Calculated properties

Crystal & Space group & System & Theory & Remark & Result \\
\hline
Fe3Co5 & Amm2 & - & MEAM (force field) & - & volume 11.4 Å³ per atom \\
α-lanthanum carbide & - & - & MACE-MPA-0 (machine-learned potential) & without LO-TO splitting & top zone-centre optical mode 1669 1/cm \\
AuCoSn2 & P3m1 & +1.5% biaxial strain in the (0001) plane & PBEsol & - & volume 19.4 Å³ per atom \\
orthorhombic Zr$_{3}$TiSe$_{8}$ & Pmm2, No. 25 & - & PBEsol & - & density 5.141 g/cm^3; mean nearest-neighbour (NN) spacing 2.554 angstrom; unit-cell parameter a 3.686 angstrom; unit cell dimension b 10.55 angstrom; c 7.919 angstrom; d$_{avg}$ (Se site to first-shell neighbours) 2.879 angstrom \\
Ag2I3 & R-3c & - & GFN1-xTB (tight binding) & - & average DOS within approximately ±0.2 eV of the Fermi level 1.020 states/eV per atom \\
orthorhombic FePt$_{2}$Cu & Pmmm, No. 47 & ε_[010] = -1%, uniaxial & PBE & - & calculated band gap 0.00 eV \\
orthorhombic Pb$_{3}$SnTi$_{2}$O$_{9}$ & Cmmm, No. 65 & - & SevenNet-l3i5+D3(BJ) (machine-learned potential) & - & lowest optical phonon frequency at Γ (imaginary shown as negative) -143.5 1/cm \\
trigonal HgZnSe$_{2}$ & P3m1, No. 156 & - & PET-OMat-S (machine-learned potential) & without LO-TO splitting & top zone-centre optical mode 213 1/cm \\